Simulation summary

Within transition-state theory with Eckart tunneling on ωB97M-V//ωB97X-D3(BJ), the gas-phase abstraction Si(CH3)3(N(CH3)2) + NH2 → Si(CH2)(CH3)2(N(CH3)2) + NH3 is found to have a log10 of the reaction probability per collision (100 °C, high-pressure limit) of -8.1, a log10 of the reaction probability per collision (200 °C, high-pressure limit) of -7.5, a log10 of the reaction probability per collision (300 °C, high-pressure limit) of -7.0 and a log10 of the reaction probability per collision (400 °C, high-pressure limit) of -6.7. the solution equilibrium [VO(H$_{2}$O)$_{5}$]^2+ + C$_{2}$H$_{4}$O$_{7}$P$_{2}$^4- <=> [VO(C$_{2}$H$_{5}$O$_{7}$P$_{2}$)(OH)(H$_{2}$O)$_{2}$]^2- + 2 H$_{2}$O (water as solvent) (ligand, in any protonation state: 1-hydroxyethane-1,1-diphosphonate) was studied in r²SCAN-D4/SMD//B3LYP-D4 with no outer waters (remark: the same calculation in ωB97M-V/SMD missed its lab check; the method's mean absolute error on like measurements is 10.1 log units), where its log10 of the binding constant at 25 °C equals 44.6. the gas-phase protolysis GeH4 + HBr → GeH3Br + H2 was studied in PBE0-D3(BJ)//ωB97X-D3(BJ), where its reaction enthalpy at 298 K equals -61.8 kJ/mol. Mn on B's site in NbB2 [P6/mmm] was studied in PBEsol on r²SCAN geometries (remark: not checked against measurements), where its solution energy (against bulk Mn and bulk B) equals 1.86 eV. Hf–O rupture in Hf(OH)$_{3}$–OZr(OH)$_{3}$ by HF$_{2}$⁻ in aqueous medium (cluster model, doped or mixed HfO$_{2}$) (3 extra explicit H2O, [etchant] = 1 M, incoming ligand coordinates to the metal first) was studied in PBE0-D3(BJ)/SMD//B3LYP-D4 (remark: this method missed its lab check; includes the metal's uptake of water; the metal may hold too few waters; forms with a further bridge, which can be much lower, were left out), where its Gibbs energy of the product complex relative to the separated reactants (25 °C) equals -121.8 kJ/mol. Within DFT-HSE06, Ca$_{Zr}$–Ti$_{Zr}$ in m-ZrO$_{2}$ (charge -1, spin 1/2, about C1 symmetry, nucleus: O with 3 Zr at 2.06 to 2.15 Å, 2.74 Å from the atom with the most spin) (remark: this charge is never the stable one) is found to have an isotropic ¹⁷O hyperfine coupling a of -4.04 MHz, an axial ¹⁷O hyperfine coupling b (A∥ = a + 2b) of -3.51 MHz, a quadrupole coupling eQVzz/h of ¹⁷O of -0.60 MHz, a field-gradient asymmetry η of 0.74, a net spin on the atom (in its Voronoi cell) of 0.019 electrons and a net s spin on the atom (in its PAW sphere) of 0.001 electrons. Within r²SCAN+rVV10, non-polar orthorhombic (Pbcn) HfO2 with N on 1.56% of the anion sites and H on 1.56% of the anion sites (no applied stress or strain, modeled with a Hf$_{32}$O$_{62}$NH cell) is found to have a volume per cation site of 36.44 Å³. Within r²SCAN on HSE06 geometries, C$_{O}$–Zn$_{Al}$ in corundum (Al$_{2}$O$_{3}$) (charge -1, spin 1, about C1 symmetry, nucleus: O with 4 Al at 1.84 to 1.97 Å, 2.71 Å from the atom with the most spin) is found to have a quadrupole coupling eQVzz/h of ¹⁷O of 2.04 MHz and a net spin on the atom (in its Voronoi cell) of 0.042 electrons. Fe impurity in NbN [P$\bar{6}$m2, no. 187] (element-rich limits at μ$_{i}$ = μ$_{i}$(pure element) or where a vacancy formation energy reaches zero, other compounds neglected) was studied in DFT-r2SCAN (remark: this method missed its lab check), where its equilibrium activation energy of diffusion by Nb vacancies, from its most stable site (Nb-rich) equals 5.98 eV, its equilibrium activation energy of diffusion by N vacancies, from its most stable site (Nb-rich) equals 7.01 eV, its equilibrium activation energy of diffusion by Nb vacancies, from its most stable site (N-rich) equals 3.32 eV and its equilibrium activation energy of diffusion by N vacancies, from its most stable site (N-rich) equals 14.98 eV. The reaction AlMe3 → AlMe2* + Me* (dissociative adsorption) on Ag(111) clean surface (lateral cell area of 1.15 nm²) was studied in r²SCAN+rVV10 (remark: this method missed its lab check on barriers), where its activation barrier (from the adsorbed state) equals 0.85 eV, its transition-state energy (relative to the separated reactants) equals -0.06 eV, its reverse barrier equals 0.00 eV and its overall barrier (largest rise from any state to a later one) equals 0.85 eV. Interstitial Ar in orthorhombic Sb2Se3 [Pnma] was studied in r²SCAN+rVV10 (remark: the guest may have taken a host atom's site), where its distance from the Ar atom to its nearest neighbour, Se (charge +2) equals 3.21 Å. Within DFT-HSE06, Ga$_{Si}$–Cr$_{i}$ in diamond cubic Si [Fd$\bar{3}$m, no. 227] (charge +1, spin 2, about Cs symmetry, nucleus: Si with 4 Si at 2.33 to 2.36 Å, 4.85 Å from the atom with the most spin, mean of 2 alike) (remark: the isotropic part lacks core polarization) is found to have an isotropic ²⁹Si hyperfine coupling a of -5.23 MHz and an axial ²⁹Si hyperfine coupling b (A∥ = a + 2b) of -0.34 MHz. the reaction Rh(acac)(cod)* → Rh(cod)* + acac* on Rh(111) precovered with 10.2 Si per nm² (1.57 nm² cell, acac: acetylacetonate, cod: 1,5-cyclooctadiene) was studied in r²SCAN+rVV10//rev-vdW-DF2 (remark: the same calculation in rev-vdW-DF2 missed its lab check on clean surfaces' barriers; only an estimate, as no saddle converged; the slab's lower magnetic state isn't used), where its energy of the transition state relative to the gas-phase reactant equals -3.97 eV. An H atom (neighbours In at 1.95 Å (which has 4 O), In at 2.06 Å (5 O); nearest O at 2.77 and 2.89 Å) at an O vacancy holding two H (charge +2; as one H on metal and a hydroxyl; the missing O was bonded to 3 In and 1 Zn; nearest metals In at 2.1 Å, In at 2.3 Å, Zn at 2.3 Å, In at 2.6 Å and Ga at 3.3 Å) in amorphous In-Ga-Zn oxide (In:Ga:Zn = 4:1:1) was studied in HSE06 on r²SCAN geometries (remark: such values missed their lab check, which had only other elements; a learned potential made the glass; the sign means little, as η is near 1), where its quadrupole coupling C_Q of ²H equals 0.027 MHz and its field-gradient asymmetry η equals 0.92. The Cu$_{Ge}$ defect in diamond-cubic Ge (at the measured lattice, charge -2, spin 1/2, about Cs symmetry, nucleus: Cu with 4 Ge at 2.30 to 2.35 Å, part of the defect, 2.35 Å from the atom with the most spin) was studied in r²SCAN on HSE06 geometries (remark: probably depends on the cell's size; sensitive to the k-mesh), where its net spin on the atom (in its Voronoi cell) equals 0.161 electrons. Within DFT-r2SCAN, S$_{O}$–H$_{i}$ in monoclinic Ga$_{2}$O$_{3}$ (O site surrounded by 3 Ga atoms averaging 1.91 Å away, m$_{tot}$(q = +3) = 0 μB, m$_{tot}$(q = +2) = 1 μB) (remark: one charge is never the lowest (negative U); the pair isn't bound at some charges; from an extrapolated curve; such values missed their lab check) is found to have a relaxation energy (charge +3, from the geometry of charge +2) of 1.99 eV and a relaxation energy (charge +2, from the geometry of charge +3) of 2.50 eV. Within rev-vdW-DF2, an ordered monolayer of the sulfonic acid C10H5F17O3S (R-SO3H → RSO3* + ½ H2, R = 1H,1H,2H,2H-perfluorodecyl) on bare Mo(110) (3.58 molecules per nm², 1 per cell) (remark: this kind of calculation missed its lab check; such changes were mostly too negative) is found to have a change in work function on coating of -0.08 eV. a threefold-coordinated Si atom with one dangling bond and three O neighbours, near the interface between SiO$_{2}$ and Si$_{0.5}$Ge$_{0.5}$(001) strained to the Si lattice (3.6 Å into the amorphous SiO2 from interface 2, total charge 0, reaction: Si-H + H2O → Si-OH + H2) was studied in DFT-r2SCAN (remark: one path at one site in one model; an end point may not be fully relaxed; not checked against measurements), where its forward barrier equals 1.51 eV. Within RPBE, a normal Zn-O bond close to the amorphous Al$_{2}$O$_{3}$/ZnO(11$\bar{2}$0) interface (0.1 Å into the ZnO from interface 1, total charge 0, reaction: Zn-O + H2 → Zn-H + H-O) (remark: one path at one site in one model; the reactants have a lower arrangement; not checked against measurements) is found to have an energy of the initial state relative to the neutral site alone and H2 in the gas of 2.65 eV. Within ωB97M-V//ωB97X-D3(BJ), the gas-phase oxidative addition Ru(chd)(CO)2 + HF → RuH(chd)F(CO)2 (chd: 1,3-cyclohexadiene) is found to have a Eckart tunneling factor at the highest transition state (100 °C) of 2.4, a Eckart tunneling factor at the highest transition state (200 °C) of 1.7, a Eckart tunneling factor at the highest transition state (300 °C) of 1.4 and a Eckart tunneling factor at the highest transition state (400 °C) of 1.3. C diffusion along the (21-31) twin boundary in hcp Ru was studied in DFT-PBEsol (remark: the same calculation in r2SCAN missed its lab check), where its segregation energy from its most stable site in bulk Ru (negative if bound) equals -1.57 eV. One impact of a neutral 15 eV Ar atom on free monolayer of h-BN (incident along the normal, aimed at a point 0.1 Å from the middle of the widest gap between the top atoms, on a line that passes 1.35 Å from N at the top and 1.38 Å from B at the top, slab at 0 K) was studied in r²SCAN molecular dynamics (remark: one trajectory, not a mean), where its kinetic energy of the atoms that stay (at the run's end, after 152 fs) equals 7.17 eV, its gain in potential energy (at the run's end, after 152 fs) equals 6.17 eV and its energy carried off by the damping that stands for the surrounding solid (at the run's end, after 152 fs) equals 0.41 eV. ZrCl4 adsorbed on bare Nb(110) (coverage 0.81 per nm², intact) was studied in r²SCAN+rVV10 (remark: partly dissociated, with a bond stretched by over 18%), where its deformation energy of the surface equals 0.90 eV, its deformation energy of the adsorbate equals 5.41 eV, its interaction energy of the deformed adsorbate and surface equals -10.44 eV, its nonlocal dispersion term of the adsorption energy equals -0.79 eV, its zero-point energy change on adsorption equals 0.01 eV and its highest harmonic wavenumber of the adsorbate equals 252 cm-1. Within DFT (LDA), a bilayer of ZrSSe (Se-Zr-S from the bottom) on ZrSe2 sliding from AbC AbC to AbC BcA stacking (sites lettered from the bottom, anions in capitals, strained to a common lattice) (remark: not checked against measurements) is found to have a lattice constant of 3.682 Å. Within r²SCAN+rVV10, the reaction O-H* + ZnEt2 → O-ZnEt* + C2H6 (first ligand exchange) on GaAs(110) surface with every top-layer Ga capped by one OH and every top-layer As capped by one H (lateral cell area of 1.35 nm²) (remark: not checked against measurements) is found to have an adsorption energy before reaction (negative if bound) of -0.87 eV, a reaction energy (from the separated reactants to the separated products) of -1.47 eV, a reaction energy (from the separated reactants to the adsorbed products, before desorption) of -1.74 eV and a desorption energy of the gaseous product of 0.27 eV. Within HSE06 ΔSCF on r²SCAN geometries, an O atom (of a hydroxyl; neighbours Ga at 1.89 Å (which has 4 O), Ga at 1.89 Å (4 O); H at 0.973 Å; 0.97 Å from the defect) at interstitial H (charge +1; as a hydroxyl; nearest metals Ga at 2.4 Å, Ga at 2.4 Å, Ga at 2.8 Å, Ga at 3.0 Å and Ga at 3.1 Å) in amorphous Ga-Zn mixed oxide with a molar Ga-to-Zn ratio of 5:1 (remark: a learned potential made the glass; without the cell's charged background, about 0.2 eV higher per unit of positive charge) is found to have a core-level O 1s binding-energy shift (relative to its element's mean in the defect-free film) of 2.02 eV. Within DD-PBE0 on HSE06 geometries, a vacancy of O next to a vacancy of O in InGaZnO4 [P2/m] (Ga and Zn ordered in rows, charge +1, spin 1/2, on the O site with 3 In and 1 Zn at a mean 2.12 Å and the O site with 3 In and 1 Zn at a mean 2.12 Å, about C2h symmetry, nucleus: In with 4 O at 2.17 to 2.26 Å, 3.3 Å from the atom with the most spin, mean of 2 alike) (remark: this charge is never the stable one; the isotropic part lacks core polarization) is found to have an isotropic ¹¹⁵In hyperfine coupling a of -320 MHz and an axial ¹¹⁵In hyperfine coupling b (A∥ = a + 2b) of 30.8 MHz. the dissociation of Ti(CH$_{3}$)Cl$_{3}$* into Ti(CH$_{2}$)Cl$_{3}$* and H* on the Si-terminated C54 TiSi$_{2}$(111) surface precovered with 5.9 I atoms/nm² (lateral cell area: 1.36 nm²) was studied in rev-vdW-DF2 (remark: this method missed its lab check on clean surfaces' barriers; the layer has a lower arrangement that the search missed; the surface itself rearranges; it binds differently on the clean surface), where its energy of the transition state less that on the clean surface, both relative to the gas equals 1.45 eV. Within r²SCAN+rVV10, the etch step (*Ge)2(*SiH)Ge• + HF(g) → (*Ge)2(*SiH)GeF + H(g) (the dangling bond taking F from HF) on (2×1) Si$_{0.5}$Ge$_{0.5}$(100) with one hydrogen atom chemisorbed on each atom of the surface dimers (1.22 nm² slab model) (remark: one random arrangement of the alloy) is found to have a change in the cell's outward dipole (after the step, with any gaseous product gone, from the surface before the step) of -0.21 e Å. A C atom (bonded to H, 2 C and Hf; one of 10 alike) of intact adsorbed HfCp2Cl2 on clean Co(0001) surface (at a coverage of 1.19/nm²) was studied in r²SCAN+rVV10, where its bond length C-H equals 1.08 Å, its shortest bond length C-C equals 1.41 Å, its longest bond length C-C equals 1.42 Å, its bond length C-Hf equals 2.54 Å and its height above the adsorbate-free surface's top heavy atom equals 4.0 Å. La:Hf$_{0.25}$Zr$_{0.75}$O$_{2}$ in the antipolar Pbca phase, 6.25 cation% La, with compensating V_O on 1.56% of O sites (unstressed, disorder represented by a single Zr$_{23}$Hf$_{7}$La$_{2}$O$_{63}$ quasirandom cell) was studied in DFT (LDA) (remark: not checked against measurements), where its energy relative to the polar Pca21 phase equals -8.2 meV per formula unit. Within DFT-HSE06, a Si dangling bond (backed by two Si and one Ge, a centre of the Pb family) with added NH2 near the interface of SiO$_{2}$/Si$_{0.75}$Ge$_{0.25}$(001) strained to Si (Si$_{0.75}$Ge$_{0.25}$ side of interface 1, d = 0.9 Å) (remark: one site in one model; the site was built around H, so may be tight; a lower structure may be missing; not checked against measurements) is found to have a binding energy (positive if bound) relative to a free NH2 radical (charge 0 before and after) of 3.70 eV, a binding energy (positive if bound) relative to a free NH2 radical (Fermi level at the VBM of Si0.75Ge0.25) of 3.70 eV, a binding energy (positive if bound) relative to a free NH2 radical (Fermi level at mid-gap of Si0.75Ge0.25) of 3.70 eV and a binding energy (positive if bound) relative to a free NH2 radical (Fermi level at the CBM of Si0.75Ge0.25) of 3.35 eV.